| formula | symmetry | theory | remark | result |
|---|---|---|---|---|
| LuSc2Hf6 | R3m | r2SCAN | the magnetic order is undecided | magnetic moment 0.17 μB/atom |
| Fe7Be2 | R-3 | r2SCAN | - | computed band gap 0.00 eV |